DFT results

[r²SCAN with HSE06 band edges] B2CS (I-42d), native boron interstitial, in the growth environment that most promotes this defect (remark: further charges may be stable): formation energy with Fermi level at valence band top (charge +1) = 4.12 eV, formation energy with Fermi level at valence band top (charge 0) = 5.43 eV
[r²SCAN+SOC] RuLaBa2O6 (C2/m): magnetic anisotropy constant = 0.0082 MJ/m³, magnetic anisotropy energy = 0.0080 meV per magnetic atom